Relaxed structures from a DFT study of these cases:
- a Si dangling bond (backed by three C) with added SH near the interface of SiO2 on the polar faces of 4H-SiC (model 3)
- a Si dangling bond (backed by three C) near the interface of SiO2 on the polar faces of 4H-SiC (model 3)

They can include metastable forms and reference structures, such as a clean host or a free molecule. Learned potentials proposed many of the starting structures, and made any amorphous part.

A periodic cell (C91H8O62SSi119, charge +1, net moment 1 μB), relaxed in r2SCAN:
281
Lattice="11.0972 0 0 -0.4268 11.089 0 -0.2774 0.1456 26.3739" pbc="T T T"
C 4.13 4.508 0.598
C 3.28 7.498 0.578
C 0.041 0.059 0.738
C 8.036 0.796 0.662
C 5.035 1.536 0.687
C 1.968 2.182 0.731
C 10.136 3.019 0.718
C 7.14 3.771 0.672
C 1.163 5.227 0.732
C 6.317 6.718 0.749
C 5.514 9.655 0.666
C 9.303 5.975 0.783
C 0.338 8.181 0.777
C 8.513 8.991 0.806
C 2.423 10.428 0.823
Si 3.726 2.768 1.226
Si 9.769 1.272 1.267
Si 6.744 2.038 1.301
Si 0.724 3.51 1.33
Si 8.85 4.252 1.312
Si 5.855 4.992 1.296
Si 2.873 5.751 1.257
Si 8.032 7.213 1.332
Si 5.017 7.952 1.29
Si 4.2 10.896 1.274
Si -0.102 6.464 1.358
Si 2.03 8.663 1.365
Si 10.228 9.452 1.397
Si 7.176 10.194 1.36
Si 1.615 0.55 1.618
C 9.735 1.283 3.192
C 6.732 2.029 3.191
C 3.727 2.769 3.155
C 0.754 3.505 3.218
C 8.861 4.244 3.207
C 5.865 4.989 3.187
C 2.89 5.74 3.169
C -0.09 6.467 3.241
C 8.022 7.224 3.22
C 5.015 7.95 3.189
C 2.045 8.677 3.25
C 7.171 10.17 3.232
C 4.175 10.897 3.19
C 10.182 9.433 3.274
C 1.619 0.551 3.403
Si 6.306 0.307 3.842
Si 8.443 2.518 3.831
Si 5.443 3.265 3.813
Si 2.466 4.012 3.822
Si 7.581 5.484 3.831
Si 4.59 6.225 3.825
Si 6.728 8.44 3.842
Si 3.351 1.057 3.878
Si 0.313 1.802 3.903
Si 10.568 4.746 3.854
Si 1.616 6.952 3.865
Si 9.729 7.704 3.873
Si 3.75 9.178 3.854
Si 0.77 9.893 3.942
Si 8.882 10.66 3.867
C 6.308 0.302 5.736
C 8.444 2.52 5.729
C 5.449 3.264 5.713
C 2.469 4.009 5.726
C 10.58 4.747 5.748
C 7.585 5.484 5.728
C 4.593 6.224 5.723
C 6.728 8.435 5.737
C 3.747 9.181 5.75
C 3.336 1.053 5.765
C 0.327 1.796 5.781
C 1.618 6.959 5.757
C 9.726 7.702 5.764
C 0.768 9.909 5.813
C 8.876 10.655 5.759
Si 6.731 2.029 6.348
Si 5.873 4.991 6.348
Si 1.62 0.561 6.403
Si 9.72 1.292 6.382
Si 3.749 2.781 6.367
Si 0.766 3.522 6.385
Si 8.871 4.251 6.356
Si 2.896 5.728 6.374
Si -0.087 6.472 6.388
Si 8.015 7.208 6.368
Si 5.022 7.943 6.37
Si 2.05 8.677 6.409
Si 10.151 9.422 6.412
Si 7.163 10.155 6.369
Si 4.179 10.901 6.38
C 6.727 2.028 8.229
C 3.741 2.782 8.248
C 8.878 4.258 8.237
C 5.869 4.995 8.234
C 1.613 0.563 8.295
C 9.723 1.29 8.256
C 0.769 3.523 8.273
C 2.889 5.732 8.265
C -0.084 6.483 8.278
C 8.02 7.211 8.252
C 5.017 7.941 8.259
C 2.042 8.682 8.296
C 10.151 9.428 8.302
C 7.163 10.148 8.256
C 4.169 10.9 8.261
Si 7.163 3.761 8.839
Si 10.998 0.067 8.931
Si 8.015 0.79 8.864
Si 5.011 1.544 8.873
Si 2.049 2.291 8.921
Si 10.154 3.013 8.878
Si 4.161 4.497 8.892
Si 1.188 5.248 8.92
Si 9.307 5.988 8.887
Si 6.316 6.72 8.874
Si 3.314 7.445 8.926
Si 8.45 8.924 8.925
Si 5.452 9.664 8.887
Si 2.465 10.408 8.918
Si 0.337 8.203 8.95
C 8.008 0.78 10.735
C 7.167 3.766 10.701
C -0.108 0.079 10.837
C 4.999 1.545 10.755
C 2.051 2.3 10.827
C 10.154 3.006 10.755
C 4.151 4.5 10.784
C 1.18 5.254 10.821
C 9.322 5.996 10.773
C 6.324 6.726 10.753
C 3.302 7.441 10.834
C 8.46 8.917 10.838
C 5.447 9.659 10.769
C 2.459 10.413 10.81
C 0.339 8.219 10.87
Si 6.726 2.034 11.29
Si 8.883 4.26 11.322
Si 5.879 4.998 11.319
Si 1.612 0.571 11.441
Si 9.671 1.308 11.43
Si 0.743 3.528 11.423
Si 5.024 7.93 11.399
Si 7.156 10.151 11.395
Si 4.174 10.901 11.394
Si 3.766 2.791 11.476
Si 2.876 5.712 11.489
Si -0.086 6.491 11.483
Si 8.028 7.173 11.451
Si 2.053 8.705 11.501
Si 10.153 9.455 11.517
C 6.722 2.013 13.098
C 8.911 4.271 13.142
C 5.863 5.002 13.133
C 1.617 0.603 13.318
C 9.621 1.32 13.347
C 0.716 3.531 13.3
C 5.027 7.895 13.268
C 7.141 10.128 13.268
C 4.192 10.894 13.271
C 2.871 5.686 13.445
C -0.066 6.505 13.414
C 8.035 7.131 13.385
C 2.083 8.729 13.436
C 3.8 2.794 13.453
C 10.161 9.491 13.473
Si 6.319 0.351 13.779
Si 0.247 1.806 13.847
Si 3.368 1.037 13.922
Si 8.288 2.671 13.87
Si 5.654 3.315 13.903
Si 10.517 4.766 13.914
Si 7.541 5.279 13.9
Si 4.638 6.154 13.883
Si 6.733 8.374 13.856
Si 9.716 7.729 14.032
Si 3.853 9.176 13.973
Si 8.774 10.694 14.006
Si 2.393 3.922 14.059
Si 1.657 7.002 14.06
Si 0.819 10.012 14.062
C 7.168 3.741 15.121
O 6.412 0.579 15.393
O 3.434 0.845 15.541
O 0.117 1.839 15.458
O 10.227 4.768 15.541
O 4.866 5.949 15.492
O 6.654 8.269 15.471
O 4.199 9.168 15.606
O 8.438 10.771 15.63
O 2.058 3.625 15.686
O 1.802 7.168 15.694
O 1.029 10.243 15.715
H 7.175 3.732 16.206
S 9.59 7.849 16.167
H -0.5 8.734 16.282
Si 1.027 2.624 16.536
Si 5.522 8.774 16.511
Si 7.083 11.145 16.461
Si 2.427 0.159 16.605
Si 10.529 4.838 17.135
Si 4.731 6.056 17.095
Si 1.879 6.713 17.25
O 6.285 9.98 17.281
O 1.728 1.428 17.351
O 7.873 1.244 17.472
O 0.004 3.373 17.531
O 0.639 5.786 17.539
O 3.204 5.849 17.516
O 5.195 7.557 17.522
O 5.553 4.884 17.822
O 2.753 10.512 17.814
O 9.346 5.397 18.088
O 1.826 7.836 18.41
Si 7.596 1.678 18.982
O 7.041 3.19 19.065
Si 5.727 4.114 19.234
O 10.521 7.616 19.431
Si 2.598 10.516 19.43
Si 9.648 6.229 19.474
O 4.463 3.18 19.632
O 6.534 0.674 19.702
Si 0.918 8.204 19.716
O 8.999 1.604 19.789
O 1.165 9.818 19.821
O 3.84 9.592 19.93
O 8.194 6.64 20.03
O 3.088 0.923 20.065
O 5.965 5.227 20.381
O 10.463 5.165 20.404
O 5.915 7.881 20.52
Si 3.857 2.175 20.763
Si 6.787 6.551 20.806
Si 4.792 8.922 21.052
O 1.376 7.623 21.169
Si 6.284 0.594 21.315
Si 9.056 1.688 21.395
O 5.041 1.553 21.682
O 2.923 3.031 21.763
O 5.573 10.157 21.776
O 9.4 3.186 21.852
Si 10.367 4.475 21.857
O 10.146 0.666 22.003
O 7.617 1.212 21.999
O 2.779 5.678 22.102
O 3.84 8.093 22.055
Si 2.479 7.261 22.294
O 7.126 6.399 22.389
O 0.693 4.094 22.493
Si 2.296 4.23 22.636
O 9.667 5.554 22.815
O 8.744 9.643 23.251
Si 8.275 6.007 23.443
Si 9.51 11.06 23.434
O 2.024 7.595 23.857
O -0.116 11.011 24.11
O 2.717 4.179 24.22
O 8.686 7.289 24.322
Si 8.067 8.747 24.416
O 9.052 0.833 24.471
O 7.778 4.932 24.518
O 6.46 8.624 24.523
O 5.29 4.13 24.607
O 7.166 2.442 24.659
O 3.965 9.123 24.681
O 5.97 11.115 24.66
O 4.093 6.41 24.756
Si 3.18 7.736 25.034
Si 3.929 4.826 25.099
Si 7.607 1 25.178
Si 6.77 3.885 25.19
Si 5.393 9.685 25.178
Si 0.816 0.394 25.554
O 1.383 1.968 25.705
O 8.548 9.451 25.787
O 1.766 10.582 25.788
H 4.766 1.664 25.962
H 9.89 3.189 25.993
H 0.831 5.365 26.007
H 6.059 6.861 26.027
H 9.06 6.136 26.068
H 0.056 8.336 26.053

A periodic cell (C91H8O62SSi119, charge +2), relaxed in r2SCAN:
281
Lattice="11.0972 0 0 -0.4268 11.089 0 -0.2774 0.1456 26.3739" pbc="T T T"
C 4.129 4.5 0.588
C 3.275 7.489 0.58
C 0.04 0.056 0.731
C 8.034 0.79 0.656
C 5.033 1.528 0.684
C 1.963 2.187 0.736
C 10.133 3.015 0.715
C 7.14 3.766 0.668
C 1.159 5.223 0.731
C 6.315 6.712 0.745
C 5.51 9.647 0.664
C 9.302 5.969 0.782
C 0.336 8.175 0.777
C 8.51 8.986 0.804
C 2.416 10.413 0.825
Si 9.774 1.264 1.25
Si 3.72 2.756 1.21
Si 2.871 5.742 1.244
Si 6.742 2.029 1.289
Si 0.73 3.5 1.314
Si 8.852 4.244 1.302
Si 5.854 4.983 1.284
Si -0.1 6.458 1.348
Si 8.032 7.207 1.321
Si 5.014 7.943 1.281
Si 7.174 10.187 1.349
Si 4.191 10.886 1.26
Si 2.032 8.66 1.356
Si 10.231 9.449 1.381
Si 1.627 0.546 1.599
C 9.734 1.276 3.187
C 6.732 2.022 3.188
C 3.729 2.762 3.152
C 0.753 3.499 3.217
C 8.86 4.237 3.206
C 5.864 4.981 3.184
C 2.891 5.73 3.168
C -0.091 6.459 3.241
C 8.021 7.216 3.217
C 5.015 7.94 3.188
C 7.169 10.163 3.23
C 4.174 10.888 3.187
C 2.045 8.665 3.251
C 10.181 9.424 3.269
C 1.621 0.544 3.396
Si 6.306 0.299 3.827
Si 8.445 2.509 3.814
Si 5.443 3.256 3.798
Si 2.466 4.001 3.806
Si 10.571 4.736 3.839
Si 7.582 5.475 3.816
Si 4.59 6.215 3.813
Si 6.729 8.431 3.828
Si 3.749 9.168 3.841
Si 8.885 10.652 3.848
Si 3.351 1.049 3.862
Si 0.317 1.793 3.881
Si 1.617 6.942 3.852
Si 9.73 7.694 3.857
Si 0.773 9.885 3.921
C 6.31 0.295 5.734
C 8.445 2.511 5.728
C 5.451 3.256 5.714
C 2.472 3.998 5.725
C 10.579 4.736 5.747
C 7.584 5.473 5.729
C 4.595 6.214 5.726
C 6.729 8.424 5.736
C 3.341 1.046 5.761
C 0.33 1.786 5.773
C 1.62 6.946 5.759
C 9.725 7.689 5.761
C 3.75 9.17 5.752
C 0.771 9.897 5.804
C 8.878 10.644 5.752
Si 6.732 2.023 6.329
Si 8.87 4.242 6.336
Si 5.874 4.982 6.333
Si 7.165 10.146 6.344
Si 1.623 0.55 6.374
Si 9.723 1.282 6.356
Si 3.752 2.774 6.352
Si 0.767 3.512 6.36
Si 2.897 5.716 6.361
Si -0.088 6.461 6.369
Si 8.014 7.196 6.352
Si 5.024 7.932 6.357
Si 2.05 8.666 6.389
Si 10.153 9.409 6.383
Si 4.181 10.893 6.362
C 9.729 1.276 8.249
C 6.732 2.021 8.235
C 8.877 4.245 8.241
C 5.874 4.982 8.244
C 7.166 10.136 8.246
C 1.623 0.55 8.28
C 3.748 2.774 8.258
C 0.773 3.511 8.264
C 2.896 5.717 8.273
C -0.082 6.469 8.278
C 8.019 7.196 8.261
C 5.022 7.925 8.266
C 2.046 8.669 8.292
C 10.157 9.409 8.286
C 4.176 10.889 8.261
Si 8.017 0.774 8.829
Si 10.161 3.003 8.842
Si 7.163 3.754 8.826
Si 5.016 1.531 8.854
Si 2.049 2.278 8.892
Si 4.171 4.491 8.889
Si 1.191 5.236 8.899
Si 9.311 5.974 8.868
Si 6.313 6.702 8.871
Si 3.314 7.435 8.912
Si 0.341 8.189 8.928
Si 8.454 8.915 8.893
Si 5.455 9.652 8.867
Si 2.47 10.394 8.896
Si -0.512 11.134 8.882
C 8.016 0.763 10.72
C 10.163 2.992 10.74
C 7.173 3.753 10.729
C 5.009 1.532 10.766
C 2.049 2.284 10.813
C 4.173 4.492 10.826
C 1.184 5.24 10.813
C 9.326 5.979 10.786
C 6.32 6.698 10.789
C 3.303 7.43 10.834
C 8.465 8.911 10.819
C 5.453 9.645 10.763
C 2.47 10.397 10.803
C -0.506 11.132 10.798
C 0.344 8.2 10.867
Si 6.737 2.008 11.247
Si 9.717 1.259 11.31
Si 8.901 4.243 11.281
Si 1.629 0.548 11.414
Si 3.752 2.771 11.437
Si 0.756 3.519 11.398
Si 5.897 4.973 11.354
Si 8.034 7.181 11.409
Si 5.016 7.925 11.391
Si 7.158 10.13 11.369
Si 4.179 10.88 11.38
Si 2.872 5.708 11.479
Si -0.073 6.476 11.472
Si 2.056 8.691 11.493
Si 10.162 9.432 11.487
C 6.756 2.003 13.127
C 9.694 1.245 13.25
C 8.914 4.23 13.184
C 1.625 0.58 13.3
C 0.717 3.52 13.285
C 5.826 5.032 13.297
C 8.043 7.159 13.348
C 5.012 7.918 13.264
C 7.143 10.114 13.256
C 4.198 10.899 13.266
C 3.77 2.772 13.431
C 2.836 5.685 13.434
C -0.076 6.488 13.414
C 2.079 8.723 13.442
Si 8.45 2.512 13.495
C 10.161 9.474 13.454
Si 6.322 0.305 13.79
Si 0.295 1.788 13.816
Si 5.545 3.219 13.792
Si 7.632 5.394 13.791
Si 3.356 1.008 13.921
Si 10.553 4.757 13.943
Si 4.53 6.247 13.932
Si 6.716 8.371 13.858
Si 9.739 7.725 14.027
Si 3.844 9.192 13.981
Si 8.783 10.65 13.968
Si 2.378 3.929 14.059
Si 1.638 7.003 14.076
Si 0.814 9.993 14.072
C 6.502 4.391 14.837
O 6.444 0.622 15.383
O 0.075 1.845 15.415
O 3.424 0.848 15.538
O 10.178 4.801 15.55
O 6.663 8.267 15.475
O 4.606 6.195 15.553
O 4.231 9.226 15.601
O 8.459 10.78 15.596
O 2.028 3.618 15.674
H 6.005 4.851 15.667
O 1.802 7.139 15.702
O 1.02 10.254 15.702
S 9.752 7.78 16.151
H 9.352 9.059 16.235
Si 7.543 0.105 16.46
Si 0.984 2.613 16.519
Si 5.54 8.816 16.519
Si 2.411 0.154 16.607
Si 10.486 4.827 17.165
Si 4.629 6.188 17.18
O 1.689 1.425 17.323
Si 1.8 6.762 17.284
O 6.34 10.015 17.261
O 7.927 1.298 17.442
O -0.059 3.345 17.502
O 0.618 5.752 17.53
O 5.186 7.658 17.581
O 3.14 5.962 17.676
O 5.491 4.963 17.762
O 2.728 10.518 17.815
O 9.31 5.417 18.091
O 1.685 7.921 18.383
Si 7.601 1.747 18.958
O 7.006 3.246 18.958
Si 5.686 4.152 19.173
Si 2.561 10.537 19.439
O 4.43 3.199 19.542
Si 9.601 6.239 19.501
O 10.451 7.64 19.463
O 6.542 0.725 19.651
Si 0.841 8.256 19.743
O 8.99 1.699 19.78
O 1.118 9.867 19.841
O 3.803 9.605 19.917
O 3.06 0.958 20.03
O 8.14 6.634 20.034
O 5.906 5.248 20.332
O 10.436 5.157 20.383
O 5.874 7.889 20.544
Si 3.833 2.219 20.711
Si 6.736 6.55 20.821
Si 4.758 8.951 21.055
O 1.336 7.656 21.17
Si 6.27 0.637 21.269
Si 9.046 1.718 21.397
O 5.029 1.605 21.613
O 2.912 3.09 21.699
O 5.553 10.203 21.727
O 9.402 3.202 21.882
Si 10.361 4.496 21.859
O 10.113 0.662 21.979
O 7.593 1.253 21.965
O 2.762 5.723 22.086
O 3.792 8.151 22.061
Si 2.443 7.298 22.303
O 7.081 6.351 22.392
O 0.691 4.132 22.485
Si 2.296 4.266 22.616
O 9.652 5.604 22.773
O 8.74 9.638 23.244
Si 8.257 5.998 23.439
Si 9.5 11.062 23.424
O 1.993 7.613 23.866
O -0.126 11.03 24.094
O 2.737 4.181 24.188
O 8.647 7.283 24.317
O 9.028 0.837 24.446
Si 8.051 8.751 24.41
O 7.821 4.892 24.504
O 6.443 8.626 24.504
O 5.308 4.175 24.593
O 7.127 2.428 24.656
O 4.069 6.422 24.744
O 3.949 9.127 24.682
O 5.954 11.11 24.655
Si 3.159 7.745 25.041
Si 3.931 4.837 25.087
Si 7.592 0.992 25.172
Si 6.775 3.882 25.185
Si 5.38 9.681 25.176
Si 0.826 0.396 25.541
O 1.369 1.97 25.692
O 8.534 9.45 25.78
O 1.746 10.547 25.776
H 4.765 1.655 25.959
H 9.888 3.187 25.989
H 0.828 5.364 26.005
H 6.054 6.858 26.023
H 9.061 6.129 26.066
H 0.061 8.329 26.052

A periodic cell (C91H8O62SSi119, charge +2), relaxed in HSE06:
281
Lattice="11.0972 0 0 -0.4268 11.089 0 -0.2774 0.1456 26.3739" pbc="T T T"
C 4.121 4.497 0.617
C 3.278 7.485 0.592
C 8.037 0.79 0.678
C 5.03 1.525 0.704
C 10.132 3.012 0.733
C 7.131 3.765 0.681
C 5.512 9.647 0.686
C 0.042 0.054 0.753
C 1.96 2.182 0.751
C 1.156 5.221 0.751
C 9.297 5.966 0.796
C 6.314 6.709 0.768
C 0.336 8.171 0.797
C 8.515 8.981 0.82
C 2.414 10.411 0.836
Si 3.716 2.751 1.235
Si 9.775 1.262 1.272
Si 6.739 2.027 1.305
Si 0.729 3.496 1.334
Si 8.847 4.24 1.314
Si 5.847 4.981 1.303
Si 2.867 5.741 1.265
Si 8.03 7.204 1.344
Si 5.013 7.941 1.298
Si 4.19 10.884 1.278
Si -0.104 6.454 1.365
Si 2.032 8.658 1.37
Si 10.233 9.446 1.403
Si 7.179 10.184 1.365
Si 1.629 0.543 1.621
C 9.732 1.271 3.203
C 6.728 2.018 3.2
C 3.724 2.757 3.168
C 0.75 3.494 3.231
C 8.856 4.231 3.214
C 5.859 4.976 3.197
C 2.887 5.727 3.181
C 8.018 7.211 3.235
C 5.011 7.937 3.2
C 7.169 10.159 3.243
C 4.17 10.884 3.198
C -0.096 6.454 3.255
C 2.042 8.662 3.264
C 10.18 9.422 3.288
C 1.617 0.538 3.417
Si 6.302 0.295 3.835
Si 8.44 2.504 3.824
Si 5.438 3.251 3.81
Si 2.461 3.997 3.819
Si 10.566 4.728 3.847
Si 7.577 5.468 3.824
Si 4.586 6.211 3.823
Si 6.723 8.427 3.836
Si 3.747 9.165 3.849
Si 3.349 1.044 3.875
Si 0.314 1.789 3.895
Si 1.614 6.938 3.859
Si 9.728 7.691 3.867
Si 0.771 9.88 3.935
Si 8.882 10.648 3.861
C 6.301 0.289 5.735
C 8.437 2.504 5.73
C 5.444 3.248 5.718
C 2.465 3.993 5.732
C 10.574 4.727 5.748
C 7.579 5.463 5.728
C 4.59 6.21 5.728
C 6.723 8.42 5.738
C 3.335 1.038 5.769
C 0.324 1.78 5.782
C 1.615 6.942 5.759
C 9.722 7.686 5.771
C 3.746 9.167 5.752
C 0.764 9.893 5.821
C 8.871 10.639 5.766
Si 6.725 2.015 6.335
Si 8.866 4.233 6.339
Si 5.867 4.974 6.334
Si 8.005 7.185 6.338
Si 7.152 10.143 6.343
Si 1.619 0.549 6.378
Si 9.714 1.282 6.359
Si 3.744 2.767 6.357
Si 0.763 3.505 6.37
Si 2.892 5.712 6.361
Si -0.091 6.448 6.36
Si 5.016 7.928 6.357
Si 2.052 8.659 6.383
Si 10.146 9.406 6.386
Si 4.175 10.887 6.369
C 9.714 1.278 8.246
C 6.724 2.008 8.228
C 3.737 2.762 8.248
C 8.874 4.235 8.232
C 5.865 4.972 8.23
C 8.01 7.18 8.233
C 7.148 10.138 8.242
C 1.618 0.548 8.285
C 0.766 3.498 8.272
C 2.888 5.715 8.262
C -0.086 6.448 8.262
C 5.014 7.925 8.259
C 2.052 8.665 8.283
C 10.146 9.407 8.329
C 4.165 10.882 8.263
Si 8.008 0.776 8.846
Si 7.158 3.742 8.821
Si 6.302 6.695 8.85
Si 8.397 8.892 8.843
Si -0.093 0.089 8.864
Si 5.006 1.528 8.86
Si 2.048 2.274 8.912
Si 10.151 2.998 8.864
Si 4.156 4.478 8.875
Si 1.193 5.217 8.896
Si 9.299 5.96 8.855
Si 3.316 7.424 8.914
Si 0.367 8.15 8.867
Si 5.442 9.648 8.877
Si 2.464 10.393 8.901
C 8.01 0.759 10.727
C 4.995 1.525 10.749
C 7.165 3.744 10.69
C 6.314 6.703 10.737
C -0.106 0.069 10.823
C 2.044 2.267 10.832
C 10.153 2.973 10.752
C 4.145 4.48 10.773
C 1.185 5.222 10.805
C 9.318 5.968 10.752
C 3.298 7.428 10.836
C 0.361 8.172 10.828
C 8.417 8.88 10.795
C 5.453 9.644 10.774
C 2.456 10.393 10.802
Si 10.142 9.405 10.933
Si 6.721 2.014 11.267
Si 8.88 4.226 11.297
Si 5.873 4.969 11.291
Si 1.626 0.537 11.448
Si 9.658 1.284 11.428
Si 0.742 3.497 11.409
Si -0.083 6.44 11.42
Si 8.011 7.126 11.402
Si 5.027 7.912 11.385
Si 7.154 10.151 11.392
Si 4.173 10.886 11.379
Si 3.763 2.772 11.458
Si 2.881 5.693 11.471
Si 2.063 8.7 11.493
C 6.723 1.991 13.077
C 8.914 4.249 13.123
C 5.862 4.983 13.107
C 1.601 0.564 13.339
C 0.715 3.515 13.293
C -0.04 6.477 13.35
C 5.039 7.88 13.265
C 7.167 10.12 13.282
C 4.182 10.877 13.26
C 9.633 1.291 13.355
C 3.798 2.787 13.429
C 2.876 5.676 13.436
C 8.016 7.107 13.357
C 2.074 8.724 13.433
Si 6.301 0.343 13.764
Si 9.718 7.619 13.833
Si 6.733 8.373 13.845
Si 3.378 1.039 13.922
Si 0.257 1.793 13.857
Si 8.282 2.65 13.851
Si 5.649 3.294 13.873
Si 10.516 4.743 13.893
Si 7.531 5.232 13.876
Si 4.649 6.133 13.869
Si 2.396 3.916 14.041
Si 1.678 6.994 14.038
Si 3.862 9.159 13.957
Si 8.724 10.744 14.136
C 10.139 9.424 14.226
Si 0.9 10.014 14.212
C 7.162 3.717 15.092
O 6.303 0.594 15.375
O 3.487 0.947 15.543
O 0.132 1.836 15.467
O 10.214 4.895 15.512
O 4.914 5.941 15.469
O 6.738 8.317 15.482
O 4.231 9.131 15.583
O 2.043 3.655 15.662
O 1.751 7.203 15.666
O 8.312 10.906 15.722
S 9.947 8.463 15.849
O 1.216 10.282 15.808
H 8.603 8.589 16.018
H 7.154 3.708 16.177
Si 7.353 0.16 16.512
Si 1.027 2.664 16.529
Si 5.539 8.767 16.506
Si 2.545 0.268 16.666
Si 10.526 4.907 17.113
Si 4.754 6.039 17.074
Si 1.89 6.765 17.233
O 6.227 10.004 17.289
O 1.77 1.515 17.364
O 3.212 5.896 17.449
O 7.657 1.366 17.497
O -0.029 3.43 17.479
O 0.644 5.844 17.5
O 5.26 7.53 17.492
O 5.527 4.848 17.81
O 2.886 10.656 17.871
O 9.356 5.568 18.014
O 1.848 7.88 18.389
Si 7.518 1.733 19.049
O 7.045 3.267 19.186
Si 5.711 4.172 19.278
O 10.549 7.686 19.411
Si 9.65 6.317 19.465
Si 2.638 10.591 19.478
O 4.46 3.24 19.697
Si 0.952 8.267 19.707
O 6.449 0.741 19.755
O 8.955 1.547 19.763
O 1.192 9.88 19.774
O 8.194 6.728 20
O 3.844 9.64 19.98
O 3.096 0.981 20.133
O 5.929 5.363 20.333
O 10.431 5.216 20.363
O 5.953 7.996 20.527
Si 3.853 2.237 20.833
Si 6.792 6.646 20.796
Si 4.805 8.983 21.099
O 1.417 7.694 21.153
Si 6.257 0.66 21.38
Si 9.067 1.667 21.373
O 9.46 3.167 21.749
O 5.031 1.629 21.763
O 2.894 3.081 21.799
Si 10.352 4.497 21.813
O 5.55 10.226 21.834
O 10.126 0.634 21.998
O 7.618 1.267 22.001
O 2.771 5.721 22.098
O 3.87 8.11 22.068
Si 2.495 7.302 22.302
O 7.117 6.445 22.366
O 0.676 4.175 22.468
Si 2.272 4.289 22.656
O 9.596 5.524 22.774
O 8.772 9.627 23.276
Si 8.235 6.01 23.436
Si 9.514 11.055 23.45
O 2.04 7.619 23.86
O -0.114 11.044 24.118
O 2.678 4.228 24.235
O 8.685 7.273 24.317
Si 8.085 8.738 24.438
O 9.036 0.819 24.472
O 7.704 4.947 24.498
O 6.479 8.635 24.544
O 5.25 4.09 24.629
O 7.172 2.442 24.675
O 3.982 9.112 24.701
O 5.963 11.117 24.688
O 4.092 6.405 24.775
Si 3.91 4.825 25.121
Si 3.187 7.735 25.053
Si 7.604 0.998 25.196
Si 6.741 3.877 25.198
Si 5.403 9.681 25.202
Si 0.831 0.398 25.568
O 1.373 1.966 25.728
O 8.566 9.418 25.815
O 1.748 10.552 25.805
H 4.759 1.654 25.98
H 9.89 3.177 26.01
H 0.826 5.358 26.027
H 6.055 6.856 26.047
H 9.051 6.134 26.08
H 0.058 8.328 26.074
